{"compound": "Al(CH3CH(CH2)CH3)3 adsorbed on Al/Sc-terminated Al3Sc(111) precovered with 10.3 Sc per nm²", "system": "2.03 nm² cell", "method": "rev-vdW-DF2", "remark": "this method missed its lab check on clean surfaces; the surface itself rearranges", "adsorption energy (negative values indicate binding) [eV]": -3.20, "change in E_ads with respect to the pristine surface (positive = less strongly bound) [eV]": -1.64}
{"compound": "gaseous Ni(OAc)2", "system": "name: bis(acetato)nickel", "method": "G0W0@ωB97X-D3(BJ)//ωB97X-D3(BJ)", "remark": "not checked against measurements; a ground state's spin is unsure", "EB of occupied level 19 (numbered from the HOMO, degenerate levels grouped) [eV]": 14.6, "EB of occupied level 20 (numbered from the HOMO, degenerate levels grouped) [eV]": 14.6, "EB of occupied level 21 (numbered from the HOMO, degenerate levels grouped) [eV]": 14.6, "EB of occupied level 22 (numbered from the HOMO, degenerate levels grouped) [eV]": 16.2, "EB of occupied level 23 (numbered from the HOMO, degenerate levels grouped) [eV]": 16.4, "EB of occupied level 24 (numbered from the HOMO, degenerate levels grouped) [eV]": 16.5}
{"compound": "bare TiN(100) surface", "system": "ordered monolayer of the thiol C12H23F3S (R-SH → RS* + ½ H2, R = 12,12,12-trifluorododecyl), 3.74 molecules per nm², 1 per cell", "method": "optB88-vdW on rev-vdW-DF2 geometries", "remark": "not checked against measurements; noisy by about 0.05 eV", "φ (uncoated substrate) [eV]": 3.20}
{"compound": "In–O scission reaction between H3PO4 and a water-solvated indium silicate cluster (In(OH)2(H2O)-OSi(OH)3)", "system": "3 further explicit waters, etchant at 1 mol/L, a path on which the metal first binds the new group", "method": "ωB97M-V/C-PCM//B3LYP-D4", "remark": "this method missed its lab check; includes the metal's uptake of water; the metal may hold too few waters; forms with a further bridge, which can be much lower, were left out", "reactant-complex free energy at 25 °C, referenced to the free reactants [kJ/mol]": -66.5, "ΔG‡(TS1) vs. separated reactants (In–O formation, 25 °C) [kJ/mol]": -62.3, "ΔG(INT1) at 25 °C relative to separated reactants (scissile bond intact, incoming non-water ligand coordinated to the metal) [kJ/mol]": -95.1, "Gibbs free energy of TS2 (2 H transfers) relative to the separated reactants at 25 °C [kJ/mol]": -69.8, "relative free energy of the bond-intact second intermediate bearing a new non-aqua ligand on the metal (25 °C, sum of isolated reactants set to zero) [kJ/mol]": -83.2, "Gibbs free energy of TS3 (In-O bond cleavage) relative to the separated reactants at 25 °C [kJ/mol]": -59.0}
{"compound": "amorphous In-Ga-Zn oxide (In:Ga:Zn = 10:1:1)", "system": "O atom (neighbours Ga at 1.88 Å (which has 4 O), Zn at 1.97 Å (4 O), In at 2.22 Å (5 O), In at 2.33 Å (5 O); 2.85 Å from the defect) at interstitial H (charge -1; as H on metal; nearest metals In at 1.8 Å, Zn at 2.7 Å, In at 2.9 Å, In at 3.3 Å and Ga at 3.3 Å)", "method": "HSE06 ΔSCF on r2SCAN geometries", "remark": "not checked against measurements; a learned potential made the glass; the structure isn't a minimum in HSE06; usually not the lowest form at this charge; without the cell's charged background, about 0.2 eV higher per unit of positive charge", "O 1s core-level binding energy shift relative to the O average in the defect-free film [eV]": 0.52}
{"compound": "O-covered Ag(111) at a coverage of 6.9 O atoms/nm², starting from the clean surface", "system": "removal of one surface atom as Ag(g), 0.86 nm² cell", "method": "RPBE//r2SCAN+rVV10", "remark": "not checked against measurements; a rebuilt layer, which a real surface needn't reach; an upper bound", "E_rem, lowest value among the sites found, any ligands sourced from the surface [eV]": 1.96}
{"compound": "clean Mo(110)", "system": "band of the bend of CH bonded to two C and Mo (mixed with the bend of CH bonded to two C and two Mo; C-C stretch of CH bonded to two C and Mo; the 4th highest in wavenumber of 6 such; one mode per cell) at the reacting site after the step aniline → NHPh* + H* (aniline dissociates at a bond to H), 1.1 nm² cell", "method": "DFT-PBEsol", "remark": "such values missed their lab check in r2SCAN+rVV10; the product may have lower forms", "harmonic frequency [cm^-1]": 907}
{"compound": "interstitial-type O defect near the boundary of non-crystalline Al2O3 on non-crystalline InGa3Zn2O8", "system": "0.2 Å into the amorphous InGa3Zn2O8 from interface 1, bonded to 1 O at charge +2, bonded to 2 Ga + 2 Zn at charge -2", "method": "DFT-r2SCAN", "remark": "one site in one model; includes a wider rearrangement of the stack; the defect moves or rebonds away from this site; its depth differs with its charge; the same calculation in HSE06 missed its lab check", "effective correlation energy U for defect charge q = 0 [eV]": -0.02}
{"compound": "the reaction Si3H8* → SiH3SiH2SiH2* + H* on Si-terminated TaSi2(10-12) precovered with 3.9 N(CH3)2 per nm²", "system": "1.53 nm² cell", "method": "optB88-vdW//rev-vdW-DF2", "remark": "the same calculation in rev-vdW-DF2 missed its lab check on clean surfaces' barriers; the surface itself rearranges; the layer rearranges into a higher form than its reference, and a lower one may exist; any barrier to entering the layer is left out", "apparent activation barrier, referenced to the gas-phase reactant [eV]": 0.25}
{"compound": "cubic gallium phosphide", "space_group": "F-43m, no. 216", "system": "P PKA, bonded to 4 Ga, 144-atom cell at 0 K, kicked along [0.32 -0.48 1], 26° from pointing at a bonded neighbour, on a line that passes 1.0 Å from the Ga atom 2.1 Å ahead, one trajectory after a recoil of 42.8 eV", "method": "r2SCAN molecular dynamics", "number of surviving Ga vacancies": 1, "number of surviving P vacancies": 0.00, "total number of atoms left in interstitial, off-lattice or antisite positions": 1, "number of same-species replacements": 2, "final PKA distance d_final from its starting site [Å]": 6.7}
{"compound": "low-density amorphous structure of InGaZnO4 at 5.53 grams per cubic centimetre", "system": "O atom (neighbours Ga at 1.87 Å (which has 4 O), Ga at 1.91 Å (4 O), Ga at 2.01 Å (4 O); 2.73 Å from the defect) at an O vacancy with one H 2.6 Å away (charge 0; as H on metal; the missing O was bonded to 1 Ga and 3 Zn; the metals nearest to the vacant site are Ga at 2.0 Å, Zn at 2.3 Å, Zn at 2.6 Å, Zn at 2.8 Å and Zn at 3.3 Å)", "method": "HSE06 on r2SCAN geometries", "remark": "a learned potential made the glass; the structure isn't a minimum in HSE06; it may ionize in a larger cell; this form is never the stable one in HSE06", "s-orbital spin population in the atom's PAW sphere [electrons]": 0.010, "atomic p spin population (PAW sphere) [electrons]": 0.030}
{"compound": "indium zinc oxide (amorphous, 5 In per 1 Zn)", "system": "In atom (with a share of the trapped electrons; neighbours O at 2.06, 2.14 and 2.21 Å; nearest metal In at 2.94 Å; 1.52 Å from the defect) at an O vacancy with one H 2.8 Å away (charge -1; as H on metal; the missing O was bonded to 3 In; the metals nearest to the vacant site are In at 1.5 Å, In at 1.9 Å, In at 2.3 Å, In at 2.8 Å and In at 3.4 Å)", "method": "r2SCAN ΔSCF", "remark": "not checked against measurements; a learned potential made the glass; metals trap two of the electrons, and in HSE06 such forms are almost never as stable as charge +1; without the cell's charged background, about 0.2 eV higher per unit of positive charge", "In 3d core-level binding energy shift relative to the In average in the defect-free film [eV]": 0.15}